First-principles data

- magnesium indium telluride (No. 111): PBEsol elastic Debye temperature 163.1 K
- TiLi2Na2O4 (No. 12): PBEsol elastic Debye temperature 621.5 K
- Co2PtFe3 (No. 65): PBEsol elastic Debye temperature 381.1 K
- PtScMg (No. 107): optPBE-vdW elastic Debye temperature 264.0 K
- B2AsP (No. 115): r²SCAN elastic Debye temperature 850.1 K
- PbTiZn2O6 (No. 146): WC elastic Debye temperature 444.7 K
- Ru3Ti2P2 (No. 160): PBEsol elastic Debye temperature 458.9 K
- LaY2Cd (P4/mmm): PBEsol elastic Debye temperature 199.8 K